Computed values

## Y₃ScC₂Se₂ in P3m1
HSE06 results
theoretical min. direct gap: 1.07 eV
theoretical band gap with SOC: 0.33 eV
theoretical lowest direct energy gap with spin–orbit effects: 1.07 eV

## Fe₂Ni₅Cu in I4/mmm
r2SCAN results
average atomic basin volume of iron from Bader analysis: 10.3 Å3
average atomic basin volume of nickel from Bader analysis: 11.3 Å3
average atomic basin volume of copper from Bader analysis: 10.9 Å3